compound; symmetry; case; method; remark; result
bare Cu2O(111); -; "C atom (in C13H17HfO; bonded to 3 C and Hf; one of 2 alike) of reacted Hf(MeCp)2Me(OMe) (split into C13H17HfO (on O) and CH3 (on Cu)), coverage 0.81 per nm²"; r2SCAN on r2SCAN+rVV10 geometries; "another termination may be more stable; the surface is metastable, as it has a lower form; includes a rearrangement of the slab; other products may be lower"; Bader charge of C (ground state) -0.14 e
hydrogen interstitial (H_i) in amorphous In-Zn oxide with In:Zn = 1:5; -; mean over 16 sites with 3 Zn around the hydroxyl's O, Fermi level at the conduction band minimum, against ½H2; HSE06 hybrid DFT; "a learned potential made the glass; not checked against measurements"; formation energy (charge +1) -0.89 eV
Al(111) (clean surface); -; "Cl atom (bonded to W, and to Al of the surface; one of 4 alike) of intact adsorbed WCl5, 0.91 nm⁻² coverage"; r2SCAN on r2SCAN+rVV10 geometries; may be in another magnetic state; "Bader charge of Cl (ground state) -0.74 e; Bader charge of Cl (with the core hole, counting its charge) -0.11 e; adsorbate's gain of Bader electrons with the core hole (which overstates the charge transfer) 0.59; range of the initial-state Cl 2p3/2 shifts over the like atoms (highest less lowest) 0.26 eV"
BN; #216; Si-vacancy pair (SiB–VN), charge +1, spin 1/2, about Cs symmetry, nucleus: B with 4 N at 1.56 to 1.57 Å, 2.49 Å from the atom with the most spin, mean of 2 alike; r2SCAN on HSE06 geometries; in a test radical the isotropic part was over 25% off the all-electron value; "isotropic ¹¹B hyperfine coupling a 9.44 MHz; axial ¹¹B hyperfine coupling b (A∥ = a + 2b) 1.41 MHz"
Mg/Mo co-substituted HfO2 (monoclinic, P21/c) with cation fractions of 3.12% and 3.12%, respectively; -; fully relaxed, single Hf30MgMoO64 SQS; HSE06 on r2SCAN+rVV10 geometries; not checked against measurements; energy relative to the polar Pca21 phase -66.2 meV per formula unit
cubic diamond (C); -; Hg at a substitutional site (HgC), charge -2, atom: C with 3 C at 1.48 Å and 1 Hg at 1.94 Å, 1.9 Å from the defect; r2SCAN ΔSCF; "such values missed their lab check; one k-point can split like atoms by about 0.3 eV"; "core-level C 1s binding-energy shift (relative to the perfect crystal) -4.15 eV; initial-state part of the C 1s shift (relative to the perfect crystal) -3.93 eV; final-state (screening) part of the C 1s shift (relative to the perfect crystal) -0.22 eV"
Ta(CH3)2Cl3 + HCl → Ta(CH3)Cl4 + CH4 (gas-phase protonolysis); -; -; transition-state theory with Eckart tunneling on CCSD(T)//ωB97X-D3(BJ); "the same calculation in ωB97M-V missed its lab check on rates; its basis overbinds saddles with such heavy atoms, so the barrier is probably too low"; "log10 of the rate constant in cm³ molecule⁻¹ s⁻¹ (100 °C, high-pressure limit) -18.4; log10 of the rate constant in cm³ molecule⁻¹ s⁻¹ (200 °C, high-pressure limit) -17.4; log10 of the rate constant in cm³ molecule⁻¹ s⁻¹ (300 °C, high-pressure limit) -16.7; log10 of the rate constant in cm³ molecule⁻¹ s⁻¹ (400 °C, high-pressure limit) -16.2"
wurtzite AlN; P63mc; Si on Al's site next to Ti on Al's site, in its lowest form at each charge; r2SCAN meta-GGA; not checked against measurements; "relaxation volume (charge -1, Fermi level at the valence band top) 5.2 Å³; relaxation volume (charge -1, Fermi level at the conduction band bottom) -1.5 Å³; slope of the formation energy with tensile biaxial strain in the (001) plane (charge -1, Fermi level at the valence band top) -268 meV/%; slope of the formation energy with tensile strain under uniaxial stress along [100] (charge -1, Fermi level at the valence band top, minimum over orientations) -110 meV/%; slope of the formation energy with tensile strain under uniaxial stress along [100] (charge -1, Fermi level at the valence band top, maximum over orientations) -78 meV/%"